DFT results

Within ωB97X-D3(BJ), the gas-phase formation of Zr(OH)4 and HCl from Zr(OH)3Cl and H2O by protonolysis is found to have a Zr-Cl distance (reacting bond in the first reactant) of 2.38 Å, a Zr-Cl Mayer bond order (reacting bond in the first reactant) of 0.94, a Hirshfeld charge on the Zr in the first reactant of 0.83 e, a H-O distance (reacting bond in the second reactant) of 0.96 Å and a H-O Mayer bond order (reacting bond in the second reactant) of 1.00.
Within PBEsol on HSE06 geometries, Cr on Ti's site in anatase TiO2 (space group I41/amd) (charge 0, spin 1, about C2v symmetry, nucleus: O with 2 Ti at 1.90 to 1.96 Å and 1 Cr at 1.95 Å, 1.95 Å from the atom with the most spin, mean of 2 alike) is found to have an isotropic ¹⁷O hyperfine coupling a of 2.43 MHz, an axial ¹⁷O hyperfine coupling b (A∥ = a + 2b) of 1.62 MHz, a quadrupole coupling eQVzz/h of ¹⁷O of -2.27 MHz and a net spin on the atom (in its Voronoi cell) of 0.031 electrons.
yttrium-doped Hf0.5Zr0.5O2 in the polar Pca2_1 phase, Y on 12.5% of cation sites with compensating V_O on 3.12% of O sites ((001) film at 0% biaxial strain, one quasi-random Hf14Zr14Y4O62 cell, uniform polarization reversal with oxygen crossing the cation planes, through Pbcm) was studied in GGA-PBEsol (remark: the same calculation in r2SCAN+rVV10 missed its lab check; real films switch at far lower fields), where its intrinsic coercive field from the path's steepest slope (forward) equals 20.9 MV/cm and its intrinsic coercive field from the path's steepest slope (backward) equals 28.6 MV/cm.
Within rev-vdW-DF2 with HSE06 band edges, a Ce-for-Al substitution in ordered Ga0.125Al0.875N (space group No. 8) (an ordered alloy, on the 4b site with 4 N neighbours at a mean 1.89 Å, with the pure elements as reservoirs) (remark: not converged with the cell's size; not checked against measurements) is found to have a formation energy with Fermi level in mid gap of 2.98 eV and a most stable charge with Fermi level in mid gap of 1 e.